Relaxed structures from a DFT study of Ir at the Σ17 (530)[001] symmetric tilt grain boundary in bcc Mo

They can include metastable forms and reference structures, such as a clean host or a free molecule. Learned potentials proposed many of the starting structures, and made any amorphous part.

A periodic cell (IrMo143), relaxed in r2SCAN with the first 24 atoms held:
144
Lattice="9.4523 0 0 4.7262 9.186 0 0 0 26.3686" pbc="T T T"
Mo 3.284 4.9 0.523
Mo 6.435 4.9 0.523
Mo 9.585 4.9 0.523
Mo 4.811 7.105 0.649
Mo 7.962 7.105 0.649
Mo 11.112 7.105 0.649
Mo 2.116 0.154 1.606
Mo 5.267 0.154 1.606
Mo 8.418 0.154 1.606
Mo 3.649 2.293 1.946
Mo 6.8 2.293 1.946
Mo 9.951 2.293 1.946
Mo 6.012 6.886 24.422
Mo 9.163 6.886 24.422
Mo 12.314 6.886 24.422
Mo 4.479 4.747 24.763
Mo 7.63 4.747 24.763
Mo 10.781 4.747 24.763
Mo 2.448 2.512 25.72
Mo 5.598 2.512 25.72
Mo 8.749 2.512 25.72
Mo 0.921 0.307 25.845
Mo 4.072 0.307 25.845
Mo 7.223 0.307 25.845
Mo 5.052 4.435 2.583
Mo 8.203 4.434 2.583
Mo 11.353 4.434 2.582
Mo 3.488 6.627 3.042
Mo 6.639 6.627 3.041
Mo 9.79 6.627 3.042
Mo 5.149 8.742 3.643
Mo 8.3 8.743 3.645
Mo 11.45 8.743 3.644
Mo 1.995 1.757 4.179
Mo 5.146 1.755 4.179
Mo 8.298 1.755 4.18
Mo 3.547 3.896 4.704
Mo 6.697 3.896 4.702
Mo 9.849 3.897 4.704
Mo 5.119 6.056 5.239
Mo 8.27 6.056 5.238
Mo 11.421 6.055 5.236
Mo 6.706 8.207 5.789
Mo 9.858 8.206 5.794
Mo 13.008 8.204 5.793
Mo 3.558 1.181 6.32
Mo 6.71 1.183 6.315
Mo 9.858 1.182 6.319
Mo 1.972 3.34 6.877
Mo 5.122 3.339 6.879
Mo 8.274 3.343 6.874
Mo 3.55 5.498 7.401
Mo 6.701 5.499 7.396
Mo 9.854 5.5 7.403
Mo 5.142 7.649 7.95
Mo 8.294 7.647 7.948
Mo 11.444 7.65 7.948
Mo 1.989 0.63 8.486
Mo 5.149 0.628 8.497
Mo 8.301 0.633 8.477
Mo 3.533 2.752 9.03
Mo 6.675 2.763 9.021
Mo 9.831 2.764 9.024
Mo 5.095 4.96 9.547
Mo 8.242 4.968 9.539
Mo 11.394 4.968 9.545
Mo 6.768 7.079 10.145
Mo 13.069 7.087 10.146
Mo 9.929 7.086 10.157
Mo 0.506 0.072 10.598
Mo 3.65 0.062 10.578
Mo 6.814 0.087 10.58
Mo 1.85 2.224 11.284
Mo 5.002 2.187 11.317
Mo 8.156 2.229 11.265
Mo 3.386 4.359 11.56
Mo 6.524 4.362 11.578
Mo 9.664 4.389 11.576
Mo 8.576 6.612 12.496
Mo 5.473 6.63 12.591
Ir 10.229 8.717 12.643
Mo 13.299 8.801 12.647
Mo 7.061 8.833 12.658
Mo 11.835 6.573 12.755
Mo 4.535 4.286 13.716
Mo 7.689 4.282 13.724
Mo 10.843 4.293 13.714
Mo 6.086 2.104 13.942
Mo 9.246 2.108 13.931
Mo 2.927 2.137 13.971
Mo 5.759 9.091 14.747
Mo 8.908 9.113 14.728
Mo 12.074 9.102 14.765
Mo 4.239 6.939 15.146
Mo 10.53 6.947 15.132
Mo 7.393 6.95 15.13
Mo 2.797 4.809 15.763
Mo 5.947 4.799 15.76
Mo 9.098 4.799 15.765
Mo 7.51 2.592 16.241
Mo 10.661 2.596 16.248
Mo 4.364 2.605 16.254
Mo 2.722 0.468 16.815
Mo 5.863 0.464 16.805
Mo 9.026 0.467 16.823
Mo 9.025 7.468 17.344
Mo 5.877 7.466 17.352
Mo 12.177 7.468 17.35
Mo 4.326 5.314 17.889
Mo 7.476 5.312 17.883
Mo 10.626 5.314 17.881
Mo 2.752 3.146 18.421
Mo 5.903 3.143 18.418
Mo 9.054 3.145 18.423
Mo 1.169 0.986 18.973
Mo 4.317 0.985 18.974
Mo 7.467 0.986 18.972
Mo 4.32 8.009 19.502
Mo 7.47 8.006 19.496
Mo 10.619 8.007 19.497
Mo 5.903 5.844 20.052
Mo 9.054 5.846 20.051
Mo 12.204 5.846 20.05
Mo 4.327 3.673 20.58
Mo 7.478 3.674 20.579
Mo 10.628 3.675 20.578
Mo 2.744 1.516 21.132
Mo 5.896 1.516 21.134
Mo 9.046 1.517 21.136
Mo 5.897 8.538 21.669
Mo 9.048 8.538 21.669
Mo 12.198 8.538 21.669
Mo 4.353 6.387 22.194
Mo 7.504 6.388 22.194
Mo 10.655 6.387 22.195
Mo 2.784 4.185 22.719
Mo 5.934 4.185 22.72
Mo 9.085 4.186 22.72
Mo 1.115 2.06 23.328
Mo 4.266 2.06 23.329
Mo 7.417 2.06 23.329
Mo 7.411 9.049 23.786
Mo 10.561 9.049 23.786
Mo 13.712 9.049 23.787

A periodic cell (IrMo143), relaxed in r2SCAN with the first 24 atoms held:
144
Lattice="9.4523 0 0 4.7262 9.186 0 0 0 26.3686" pbc="T T T"
Mo 3.284 4.9 0.523
Mo 6.435 4.9 0.523
Mo 9.585 4.9 0.523
Mo 4.811 7.105 0.649
Mo 7.962 7.105 0.649
Mo 11.112 7.105 0.649
Mo 2.116 0.154 1.606
Mo 5.267 0.154 1.606
Mo 8.418 0.154 1.606
Mo 3.649 2.293 1.946
Mo 6.8 2.293 1.946
Mo 9.951 2.293 1.946
Mo 6.012 6.886 24.422
Mo 9.163 6.886 24.422
Mo 12.314 6.886 24.422
Mo 4.479 4.747 24.763
Mo 7.63 4.747 24.763
Mo 10.781 4.747 24.763
Mo 2.448 2.512 25.72
Mo 5.598 2.512 25.72
Mo 8.749 2.512 25.72
Mo 0.921 0.307 25.845
Mo 4.072 0.307 25.845
Mo 7.223 0.307 25.845
Mo 5.049 4.429 2.582
Mo 8.2 4.431 2.583
Mo 11.35 4.431 2.583
Mo 3.486 6.625 3.042
Mo 6.635 6.624 3.04
Mo 9.788 6.624 3.04
Mo 5.143 8.739 3.646
Mo 8.295 8.736 3.642
Mo 11.446 8.736 3.643
Mo 1.986 1.749 4.182
Mo 5.138 1.748 4.182
Mo 8.289 1.748 4.18
Mo 3.538 3.889 4.701
Mo 6.69 3.887 4.7
Mo 9.84 3.888 4.704
Mo 5.108 6.047 5.236
Mo 8.259 6.047 5.234
Mo 11.411 6.044 5.236
Mo 6.697 8.199 5.788
Mo 9.848 8.194 5.794
Mo 12.998 8.198 5.792
Mo 3.549 1.172 6.316
Mo 6.7 1.169 6.319
Mo 9.849 1.177 6.328
Mo 1.958 3.326 6.885
Mo 5.109 3.325 6.876
Mo 8.26 3.325 6.877
Mo 3.541 5.487 7.393
Mo 6.68 5.488 7.382
Mo 9.838 5.484 7.404
Mo 5.129 7.633 7.94
Mo 8.285 7.632 7.939
Mo 11.429 7.62 7.946
Mo 1.982 0.615 8.486
Mo 5.133 0.609 8.486
Mo 8.279 0.617 8.494
Mo 3.513 2.743 9.029
Mo 6.665 2.747 9.028
Mo 9.809 2.756 9.055
Mo 5.068 4.946 9.541
Mo 11.387 4.946 9.539
Mo 8.2 4.968 9.506
Mo 6.766 7.057 10.139
Mo 9.913 7.021 10.174
Mo 13.065 7.052 10.16
Mo 3.66 0.029 10.573
Mo 6.788 0.024 10.567
Mo 0.503 0.054 10.565
Mo 1.838 2.177 11.296
Mo 4.981 2.225 11.287
Mo 8.117 2.211 11.321
Ir 9.639 4.349 11.52
Mo 3.352 4.362 11.58
Mo 6.527 4.372 11.565
Mo 5.516 6.659 12.598
Mo 7.074 8.823 12.647
Mo 13.356 8.864 12.649
Mo 11.865 6.669 12.717
Mo 10.188 8.833 12.661
Mo 8.713 6.65 12.769
Mo 4.549 4.316 13.706
Mo 7.686 4.306 13.716
Mo 10.84 4.318 13.692
Mo 6.102 2.145 13.948
Mo 2.938 2.171 13.952
Mo 9.248 2.15 13.973
Mo 5.796 9.127 14.748
Mo 8.94 9.142 14.768
Mo 12.094 9.134 14.766
Mo 4.257 6.966 15.139
Mo 7.407 6.962 15.14
Mo 10.555 6.971 15.151
Mo 2.806 4.825 15.747
Mo 9.122 4.825 15.744
Mo 5.96 4.821 15.761
Mo 10.678 2.625 16.248
Mo 4.377 2.626 16.251
Mo 7.528 2.622 16.251
Mo 2.738 0.486 16.824
Mo 5.891 0.488 16.828
Mo 9.045 0.484 16.821
Mo 5.889 7.484 17.355
Mo 9.042 7.482 17.357
Mo 12.193 7.482 17.354
Mo 4.336 5.331 17.885
Mo 7.489 5.33 17.883
Mo 10.639 5.331 17.885
Mo 2.763 3.164 18.421
Mo 5.914 3.164 18.425
Mo 9.065 3.162 18.419
Mo 1.176 1.001 18.977
Mo 4.328 1.001 18.978
Mo 7.479 1 18.977
Mo 4.331 8.02 19.499
Mo 7.479 8.018 19.5
Mo 10.632 8.019 19.503
Mo 5.911 5.856 20.055
Mo 9.063 5.856 20.054
Mo 12.214 5.856 20.053
Mo 4.335 3.685 20.58
Mo 7.486 3.686 20.581
Mo 10.636 3.686 20.581
Mo 2.752 1.525 21.134
Mo 5.903 1.526 21.136
Mo 9.053 1.525 21.134
Mo 5.902 8.546 21.671
Mo 9.053 8.546 21.672
Mo 12.203 8.546 21.671
Mo 4.36 6.395 22.195
Mo 7.511 6.395 22.197
Mo 10.66 6.394 22.196
Mo 2.788 4.191 22.72
Mo 5.938 4.192 22.721
Mo 9.089 4.191 22.72
Mo 1.119 2.064 23.33
Mo 4.269 2.064 23.33
Mo 7.42 2.065 23.331
Mo 7.413 9.053 23.787
Mo 10.564 9.052 23.787
Mo 13.715 9.052 23.787

A periodic cell (IrMo143), relaxed in r2SCAN with the first 24 atoms held:
144
Lattice="9.4523 0 0 4.7262 9.186 0 0 0 26.3686" pbc="T T T"
Mo 3.284 4.9 0.523
Mo 6.435 4.9 0.523
Mo 9.585 4.9 0.523
Mo 4.811 7.105 0.649
Mo 7.962 7.105 0.649
Mo 11.112 7.105 0.649
Mo 2.116 0.154 1.606
Mo 5.267 0.154 1.606
Mo 8.418 0.154 1.606
Mo 3.649 2.293 1.946
Mo 6.8 2.293 1.946
Mo 9.951 2.293 1.946
Mo 6.012 6.886 24.422
Mo 9.163 6.886 24.422
Mo 12.314 6.886 24.422
Mo 4.479 4.747 24.763
Mo 7.63 4.747 24.763
Mo 10.781 4.747 24.763
Mo 2.448 2.512 25.72
Mo 5.598 2.512 25.72
Mo 8.749 2.512 25.72
Mo 0.921 0.307 25.845
Mo 4.072 0.307 25.845
Mo 7.223 0.307 25.845
Mo 5.05 4.441 2.582
Mo 8.2 4.439 2.581
Mo 11.351 4.441 2.583
Mo 3.485 6.635 3.043
Mo 6.636 6.636 3.046
Mo 9.787 6.634 3.042
Mo 5.146 8.753 3.647
Mo 8.296 8.754 3.648
Mo 11.448 8.752 3.645
Mo 1.992 1.766 4.179
Mo 5.144 1.766 4.174
Mo 8.294 1.765 4.178
Mo 3.539 3.908 4.703
Mo 6.691 3.908 4.704
Mo 9.843 3.909 4.704
Mo 5.114 6.071 5.234
Mo 8.262 6.069 5.233
Mo 11.414 6.069 5.237
Mo 6.699 8.226 5.8
Mo 9.85 8.22 5.79
Mo 13.002 8.219 5.792
Mo 3.548 1.203 6.325
Mo 6.7 1.197 6.318
Mo 9.851 1.202 6.324
Mo 1.964 3.357 6.88
Mo 5.121 3.361 6.864
Mo 8.262 3.361 6.867
Mo 3.542 5.513 7.4
Mo 6.692 5.519 7.397
Mo 9.844 5.514 7.398
Mo 5.131 7.673 7.946
Mo 8.281 7.667 7.942
Mo 11.432 7.666 7.953
Mo 5.132 0.649 8.482
Mo 8.282 0.649 8.487
Mo 1.976 0.655 8.503
Mo 3.525 2.783 9.038
Mo 6.666 2.785 9.023
Mo 9.816 2.785 9.024
Mo 5.087 4.992 9.541
Mo 8.236 4.996 9.543
Mo 11.385 4.982 9.546
Mo 9.92 7.094 10.14
Mo 13.059 7.102 10.143
Mo 6.758 7.114 10.151
Mo 0.472 0.087 10.594
Mo 3.651 0.074 10.574
Mo 6.781 0.117 10.589
Ir 1.92 2.227 11.295
Mo 4.968 2.263 11.262
Mo 8.195 2.264 11.256
Mo 3.401 4.449 11.577
Mo 6.537 4.407 11.571
Mo 9.669 4.417 11.559
Mo 5.472 6.679 12.594
Mo 8.598 6.677 12.561
Mo 11.752 6.66 12.559
Mo 6.978 8.939 12.637
Mo 10.146 8.862 12.647
Mo 13.286 8.851 12.64
Mo 4.573 4.282 13.697
Mo 7.727 4.294 13.695
Mo 10.886 4.26 13.687
Mo 6.169 2.105 13.887
Mo 9.301 2.089 13.908
Mo 2.971 2.089 13.974
Mo 5.769 9.059 14.769
Mo 8.911 9.067 14.768
Mo 12.067 9.061 14.77
Mo 4.234 6.91 15.127
Mo 7.383 6.916 15.114
Mo 10.537 6.903 15.122
Mo 2.812 4.773 15.755
Mo 5.966 4.77 15.755
Mo 9.121 4.764 15.751
Mo 4.388 2.575 16.238
Mo 7.531 2.571 16.228
Mo 10.683 2.569 16.242
Mo 2.73 0.439 16.828
Mo 5.88 0.44 16.819
Mo 9.031 0.44 16.822
Mo 9.033 7.431 17.348
Mo 5.884 7.434 17.353
Mo 12.185 7.434 17.353
Mo 4.335 5.287 17.88
Mo 7.486 5.286 17.878
Mo 10.635 5.284 17.878
Mo 2.762 3.121 18.418
Mo 5.913 3.121 18.418
Mo 9.063 3.121 18.417
Mo 1.176 0.962 18.975
Mo 4.327 0.964 18.972
Mo 7.477 0.964 18.972
Mo 4.327 7.985 19.496
Mo 7.478 7.983 19.498
Mo 10.628 7.984 19.493
Mo 5.91 5.824 20.05
Mo 9.06 5.824 20.049
Mo 12.211 5.824 20.05
Mo 4.333 3.657 20.578
Mo 7.484 3.657 20.577
Mo 10.634 3.657 20.578
Mo 2.75 1.501 21.132
Mo 5.901 1.499 21.132
Mo 9.051 1.5 21.131
Mo 5.901 8.523 21.669
Mo 9.052 8.523 21.668
Mo 12.203 8.523 21.669
Mo 4.357 6.375 22.192
Mo 7.508 6.375 22.192
Mo 10.659 6.376 22.191
Mo 2.786 4.175 22.722
Mo 5.936 4.175 22.721
Mo 9.088 4.175 22.721
Mo 1.12 2.052 23.329
Mo 4.27 2.052 23.328
Mo 7.42 2.051 23.328
Mo 7.414 9.041 23.786
Mo 10.565 9.041 23.785
Mo 13.715 9.041 23.785

A periodic cell (IrMo143), relaxed in r2SCAN with the first 24 atoms held:
144
Lattice="9.4523 0 0 4.7262 9.186 0 0 0 26.3686" pbc="T T T"
Mo 3.284 4.9 0.523
Mo 6.435 4.9 0.523
Mo 9.585 4.9 0.523
Mo 4.811 7.105 0.649
Mo 7.962 7.105 0.649
Mo 11.112 7.105 0.649
Mo 2.116 0.154 1.606
Mo 5.267 0.154 1.606
Mo 8.418 0.154 1.606
Mo 3.649 2.293 1.946
Mo 6.8 2.293 1.946
Mo 9.951 2.293 1.946
Mo 6.012 6.886 24.422
Mo 9.163 6.886 24.422
Mo 12.314 6.886 24.422
Mo 4.479 4.747 24.763
Mo 7.63 4.747 24.763
Mo 10.781 4.747 24.763
Mo 2.448 2.512 25.72
Mo 5.598 2.512 25.72
Mo 8.749 2.512 25.72
Mo 0.921 0.307 25.845
Mo 4.072 0.307 25.845
Mo 7.223 0.307 25.845
Mo 5.043 4.451 2.579
Mo 8.195 4.451 2.582
Mo 11.346 4.452 2.581
Mo 3.477 6.649 3.045
Mo 6.627 6.648 3.042
Mo 9.778 6.648 3.042
Mo 5.141 8.772 3.648
Mo 8.292 8.77 3.647
Mo 11.443 8.771 3.647
Mo 1.987 1.787 4.176
Mo 5.137 1.787 4.176
Mo 8.287 1.786 4.18
Mo 3.536 3.934 4.7
Mo 6.687 3.937 4.702
Mo 9.837 3.936 4.701
Mo 5.106 6.097 5.229
Mo 8.258 6.096 5.236
Mo 11.409 6.096 5.233
Mo 6.694 8.254 5.791
Mo 9.844 8.254 5.79
Mo 12.996 8.254 5.795
Mo 3.543 1.236 6.315
Mo 6.695 1.238 6.315
Mo 9.843 1.241 6.318
Mo 1.956 3.398 6.873
Mo 5.108 3.397 6.873
Mo 8.258 3.4 6.878
Mo 3.532 5.56 7.397
Mo 6.683 5.565 7.401
Mo 9.835 5.563 7.399
Mo 5.11 7.722 7.935
Mo 11.424 7.721 7.933
Mo 8.267 7.717 7.95
Mo 1.962 0.695 8.486
Mo 5.114 0.693 8.487
Mo 8.265 0.7 8.488
Mo 3.516 2.846 9.019
Mo 6.666 2.845 9.018
Mo 9.813 2.856 9.03
Mo 5.091 5.037 9.552
Mo 8.243 5.037 9.554
Mo 11.387 5.042 9.55
Mo 6.725 7.165 10.13
Mo 9.906 7.161 10.119
Mo 13.046 7.162 10.134
Mo 0.446 0.18 10.603
Mo 3.595 0.18 10.591
Mo 6.744 0.184 10.607
Mo 1.867 2.331 11.231
Mo 5.012 2.302 11.255
Mo 8.172 2.335 11.253
Mo 6.54 4.435 11.609
Mo 3.403 4.482 11.601
Mo 9.695 4.502 11.636
Ir 8.293 6.708 12.303
Mo 11.597 6.704 12.43
Mo 5.395 6.695 12.5
Mo 10.071 8.841 12.637
Mo 13.209 8.87 12.643
Mo 6.888 8.971 12.651
Mo 10.977 4.215 13.711
Mo 4.647 4.265 13.711
Mo 7.874 4.362 13.705
Mo 3.07 2.07 13.837
Mo 6.233 2.096 13.811
Mo 9.364 2.077 13.837
Mo 5.743 9.001 14.787
Mo 8.897 9.007 14.783
Mo 12.038 9.004 14.776
Mo 7.401 6.841 15.089
Mo 10.518 6.828 15.101
Mo 4.219 6.862 15.105
Mo 2.855 4.702 15.784
Mo 6.01 4.708 15.773
Mo 9.163 4.683 15.807
Mo 4.408 2.514 16.227
Mo 7.553 2.522 16.208
Mo 10.707 2.505 16.24
Mo 2.728 0.391 16.823
Mo 5.875 0.391 16.816
Mo 9.025 0.397 16.822
Mo 5.884 7.382 17.346
Mo 9.038 7.376 17.345
Mo 12.187 7.383 17.343
Mo 4.352 5.242 17.881
Mo 7.497 5.242 17.884
Mo 10.657 5.238 17.894
Mo 2.776 3.073 18.425
Mo 5.927 3.075 18.421
Mo 9.074 3.072 18.431
Mo 1.186 0.921 18.973
Mo 4.338 0.922 18.969
Mo 7.487 0.925 18.968
Mo 4.336 7.949 19.493
Mo 7.487 7.948 19.493
Mo 10.638 7.949 19.492
Mo 5.919 5.793 20.051
Mo 9.069 5.793 20.054
Mo 12.221 5.793 20.054
Mo 4.342 3.626 20.577
Mo 7.491 3.627 20.58
Mo 10.643 3.625 20.581
Mo 2.756 1.474 21.132
Mo 5.907 1.473 21.131
Mo 9.057 1.472 21.133
Mo 5.907 8.5 21.668
Mo 9.059 8.5 21.667
Mo 12.209 8.5 21.667
Mo 4.361 6.356 22.19
Mo 7.511 6.357 22.191
Mo 10.663 6.357 22.191
Mo 2.79 4.157 22.726
Mo 5.941 4.158 22.724
Mo 9.092 4.158 22.724
Mo 1.126 2.038 23.329
Mo 4.277 2.039 23.329
Mo 7.426 2.039 23.33
Mo 7.418 9.031 23.786
Mo 10.569 9.03 23.786
Mo 13.719 9.03 23.786

A periodic cell (IrMo143), relaxed in r2SCAN with the first 24 atoms held:
144
Lattice="9.4523 0 0 4.7262 9.186 0 0 0 26.3686" pbc="T T T"
Mo 3.284 4.9 0.523
Mo 6.435 4.9 0.523
Mo 9.585 4.9 0.523
Mo 4.811 7.105 0.649
Mo 7.962 7.105 0.649
Mo 11.112 7.105 0.649
Mo 2.116 0.154 1.606
Mo 5.267 0.154 1.606
Mo 8.418 0.154 1.606
Mo 3.649 2.293 1.946
Mo 6.8 2.293 1.946
Mo 9.951 2.293 1.946
Mo 6.012 6.886 24.422
Mo 9.163 6.886 24.422
Mo 12.314 6.886 24.422
Mo 4.479 4.747 24.763
Mo 7.63 4.747 24.763
Mo 10.781 4.747 24.763
Mo 2.448 2.512 25.72
Mo 5.598 2.512 25.72
Mo 8.749 2.512 25.72
Mo 0.921 0.307 25.845
Mo 4.072 0.307 25.845
Mo 7.223 0.307 25.845
Mo 5.05 4.44 2.583
Mo 8.201 4.442 2.585
Mo 11.352 4.443 2.585
Mo 3.486 6.634 3.041
Mo 6.634 6.635 3.039
Mo 9.787 6.634 3.043
Mo 11.449 8.75 3.647
Mo 5.148 8.751 3.647
Mo 8.3 8.75 3.649
Mo 1.992 1.764 4.174
Mo 5.144 1.764 4.18
Mo 8.296 1.765 4.174
Mo 3.544 3.905 4.7
Mo 6.695 3.905 4.699
Mo 9.846 3.913 4.71
Mo 5.115 6.068 5.24
Mo 8.268 6.072 5.244
Mo 11.418 6.072 5.243
Mo 6.699 8.223 5.785
Mo 9.855 8.216 5.798
Mo 13.008 8.221 5.785
Mo 3.555 1.188 6.321
Mo 6.707 1.19 6.319
Mo 9.855 1.194 6.32
Mo 5.118 3.347 6.878
Mo 1.969 3.353 6.867
Mo 8.269 3.353 6.866
Mo 3.547 5.518 7.395
Mo 6.696 5.517 7.392
Mo 9.851 5.531 7.414
Mo 5.141 7.673 7.956
Mo 8.284 7.671 7.964
Mo 11.448 7.675 7.954
Mo 1.98 0.65 8.491
Mo 5.137 0.625 8.504
Mo 8.279 0.648 8.491
Mo 3.531 2.776 9.015
Mo 6.665 2.781 9.01
Mo 9.828 2.79 9.009
Mo 5.09 5.005 9.531
Mo 8.221 4.969 9.502
Mo 11.411 4.969 9.517
Mo 6.799 7.107 10.151
Ir 9.888 7.072 10.22
Mo 13.026 7.108 10.155
Mo 0.485 0.116 10.598
Mo 3.622 0.127 10.599
Mo 6.802 0.142 10.614
Mo 8.171 2.301 11.241
Mo 1.839 2.29 11.264
Mo 5.01 2.267 11.251
Mo 9.7 4.471 11.524
Mo 3.392 4.413 11.551
Mo 6.533 4.429 11.56
Mo 5.462 6.681 12.537
Mo 10.112 8.775 12.628
Mo 6.998 8.868 12.641
Mo 13.264 8.871 12.643
Mo 11.802 6.629 12.698
Mo 8.674 6.575 12.841
Mo 4.571 4.305 13.698
Mo 7.713 4.274 13.699
Mo 10.848 4.299 13.684
Mo 6.175 2.067 13.841
Mo 9.337 2.097 13.835
Mo 3.027 2.119 13.87
Mo 5.774 9.065 14.77
Mo 8.928 9.089 14.774
Mo 12.069 9.063 14.781
Mo 4.238 6.921 15.13
Mo 7.373 6.927 15.145
Mo 10.537 6.926 15.16
Mo 2.807 4.775 15.744
Mo 9.11 4.772 15.748
Mo 5.959 4.763 15.759
Mo 4.377 2.583 16.226
Mo 7.53 2.568 16.224
Mo 10.68 2.583 16.221
Mo 5.878 0.45 16.825
Mo 9.032 0.45 16.819
Mo 2.729 0.452 16.821
Mo 5.883 7.437 17.359
Mo 9.034 7.442 17.36
Mo 12.189 7.438 17.36
Mo 4.331 5.291 17.879
Mo 7.484 5.29 17.879
Mo 10.635 5.288 17.88
Mo 2.758 3.129 18.413
Mo 5.91 3.126 18.416
Mo 9.06 3.126 18.414
Mo 1.175 0.973 18.97
Mo 4.326 0.972 18.972
Mo 7.477 0.971 18.972
Mo 4.327 7.991 19.496
Mo 7.476 7.99 19.499
Mo 10.629 7.991 19.499
Mo 5.908 5.826 20.053
Mo 9.06 5.828 20.051
Mo 12.209 5.826 20.051
Mo 4.332 3.661 20.578
Mo 7.483 3.662 20.576
Mo 10.633 3.66 20.578
Mo 2.748 1.506 21.13
Mo 5.899 1.505 21.131
Mo 9.05 1.505 21.13
Mo 5.901 8.528 21.667
Mo 9.052 8.528 21.669
Mo 12.202 8.527 21.67
Mo 4.357 6.38 22.193
Mo 7.508 6.379 22.194
Mo 10.658 6.378 22.193
Mo 2.786 4.177 22.72
Mo 5.937 4.177 22.721
Mo 9.087 4.177 22.72
Mo 1.12 2.054 23.328
Mo 4.271 2.054 23.328
Mo 7.422 2.055 23.328
Mo 7.413 9.044 23.785
Mo 10.564 9.044 23.785
Mo 13.715 9.044 23.785

A periodic cell (IrMo143), relaxed in r2SCAN with the first 24 atoms held:
144
Lattice="9.4523 0 0 4.7262 9.186 0 0 0 26.3686" pbc="T T T"
Mo 3.284 4.9 0.523
Mo 6.435 4.9 0.523
Mo 9.585 4.9 0.523
Mo 4.811 7.105 0.649
Mo 7.962 7.105 0.649
Mo 11.112 7.105 0.649
Mo 2.116 0.154 1.606
Mo 5.267 0.154 1.606
Mo 8.418 0.154 1.606
Mo 3.649 2.293 1.946
Mo 6.8 2.293 1.946
Mo 9.951 2.293 1.946
Mo 6.012 6.886 24.422
Mo 9.163 6.886 24.422
Mo 12.314 6.886 24.422
Mo 4.479 4.747 24.763
Mo 7.63 4.747 24.763
Mo 10.781 4.747 24.763
Mo 2.448 2.512 25.72
Mo 5.598 2.512 25.72
Mo 8.749 2.512 25.72
Mo 0.921 0.307 25.845
Mo 4.072 0.307 25.845
Mo 7.223 0.307 25.845
Mo 5.053 4.421 2.585
Mo 8.203 4.418 2.583
Mo 11.354 4.417 2.583
Mo 3.493 6.608 3.043
Mo 6.642 6.609 3.042
Mo 9.793 6.607 3.043
Mo 5.147 8.717 3.641
Mo 8.297 8.715 3.637
Mo 11.45 8.716 3.637
Mo 1.992 1.728 4.18
Mo 5.143 1.729 4.181
Mo 8.294 1.729 4.184
Mo 3.542 3.867 4.706
Mo 6.693 3.867 4.705
Mo 9.842 3.863 4.709
Mo 5.112 6.019 5.248
Mo 8.261 6.014 5.241
Mo 11.412 6.014 5.234
Mo 6.699 8.158 5.791
Mo 9.851 8.156 5.788
Mo 13.002 8.16 5.794
Mo 3.556 1.139 6.303
Mo 6.693 1.14 6.303
Mo 9.852 1.14 6.32
Mo 1.956 3.292 6.878
Mo 5.112 3.292 6.88
Mo 8.261 3.288 6.888
Mo 3.539 5.439 7.41
Mo 6.691 5.44 7.415
Mo 9.838 5.429 7.414
Mo 8.277 7.574 7.938
Mo 11.434 7.57 7.93
Mo 5.134 7.592 7.953
Mo 2.028 0.606 8.429
Mo 5.146 0.572 8.469
Mo 8.26 0.592 8.451
Mo 3.499 2.687 9.047
Mo 9.801 2.647 9.079
Mo 6.654 2.684 9.054
Mo 5.06 4.897 9.547
Mo 8.217 4.87 9.56
Mo 11.35 4.856 9.554
Mo 3.598 6.965 10.156
Mo 6.753 7.013 10.171
Mo 9.915 7.007 10.15
Ir 5.222 9.174 10.397
Mo 11.543 9.14 10.512
Mo 8.381 9.166 10.508
Mo 4.866 2.162 11.359
Mo 7.988 2.118 11.51
Mo 1.643 2.097 11.604
Mo 3.31 4.331 11.581
Mo 6.481 4.322 11.58
Mo 9.639 4.303 11.602
Mo 8.689 6.634 12.623
Mo 7.171 8.796 12.628
Mo 13.533 8.807 12.606
Mo 10.32 8.869 12.631
Mo 11.849 6.694 12.667
Mo 5.573 6.578 12.828
Mo 4.487 4.331 13.724
Mo 7.642 4.364 13.732
Mo 10.804 4.38 13.745
Mo 2.875 2.207 14.024
Mo 6.025 2.206 14.031
Mo 9.175 2.223 14.038
Mo 1.084 0.028 14.686
Mo 4.235 0.002 14.708
Mo 7.402 0.019 14.677
Mo 4.257 7.019 15.144
Mo 7.411 7.016 15.142
Mo 10.563 7.023 15.13
Mo 2.796 4.876 15.779
Mo 5.942 4.882 15.766
Mo 9.094 4.88 15.773
Mo 4.364 2.663 16.281
Mo 7.508 2.671 16.276
Mo 10.664 2.673 16.279
Mo 2.748 0.521 16.809
Mo 5.907 0.521 16.805
Mo 9.054 0.523 16.805
Mo 5.895 7.54 17.338
Mo 9.047 7.539 17.344
Mo 12.196 7.542 17.34
Mo 4.337 5.376 17.891
Mo 7.487 5.376 17.891
Mo 10.636 5.376 17.893
Mo 2.762 3.196 18.43
Mo 5.912 3.198 18.426
Mo 9.062 3.196 18.43
Mo 1.177 1.032 18.978
Mo 4.329 1.03 18.978
Mo 7.479 1.031 18.975
Mo 4.329 8.054 19.5
Mo 7.482 8.053 19.499
Mo 10.632 8.053 19.497
Mo 5.911 5.89 20.051
Mo 9.062 5.888 20.054
Mo 12.212 5.889 20.053
Mo 4.335 3.712 20.583
Mo 7.486 3.712 20.584
Mo 10.637 3.712 20.583
Mo 2.75 1.547 21.139
Mo 5.901 1.548 21.136
Mo 9.052 1.547 21.137
Mo 5.901 8.566 21.671
Mo 9.052 8.567 21.671
Mo 12.203 8.567 21.67
Mo 4.361 6.413 22.197
Mo 7.511 6.413 22.198
Mo 10.662 6.413 22.197
Mo 2.786 4.207 22.718
Mo 5.937 4.207 22.718
Mo 9.088 4.207 22.718
Mo 1.117 2.075 23.329
Mo 4.267 2.075 23.329
Mo 7.417 2.076 23.33
Mo 7.412 9.063 23.788
Mo 10.563 9.063 23.787
Mo 13.714 9.063 23.787
